{"compound": "one Cr atom on free-standing monolayer 1T-ZrS2 with two S vacancies, one in each face and as close as they can be", "system": "at the transition state for passing through", "method": "r2SCAN+rVV10", "remark": "the spin state depends on the k-mesh", "μ_Cr (Hirshfeld) [Bohr magnetons]": 3.78, "total magnetic moment [Bohr magnetons]": 4}